Simulation summary

## a free-standing (111) film of 5 cation layers cut from monoclinic (P21/c) Hf0.5Zr0.5O2, Hf and Zr in alternate planes, at -3% biaxial strain, bare
r2SCAN+rVV10 results
remark: not checked against measurements
average bond length d_avg of O coordinated to 2 metal atoms at the surface with higher E_vac: 2.00 angstrom
mean atoms-in-molecules (AIM) charge per O atom bonded to 2 cations at the face whose vacuum level lies higher: -1.26 e
average bond length d_avg of O coordinated to 3 metal atoms at the surface with higher E_vac: 2.14 angstrom
mean atoms-in-molecules (AIM) charge per O atom bonded to 3 cations at the face whose vacuum level lies higher: -1.33 e
average bond length d_avg of O coordinated to 4 metal atoms at the surface with higher E_vac: 2.19 angstrom
mean atoms-in-molecules (AIM) charge per O atom bonded to 4 cations at the face whose vacuum level lies higher: -1.34 e

## slab model of the orthorhombic Pbcn HfO2 (010) surface (free-standing, 5 cation layers), indices in the a, b, c = 4.9, 5.7, 5.2 Å setting, adsorbate-free
r2SCAN+rVV10 results
remark: not checked against measurements
average bond length d_avg of surface O coordinated to 2 metal atoms: 2.01 angstrom
mean Bader charge of 2-coordinate oxygen at the surface: -1.28 e
average bond length d_avg of surface O coordinated to 3 metal atoms: 2.07 angstrom
mean Bader charge of 3-coordinate oxygen at the surface: -1.31 e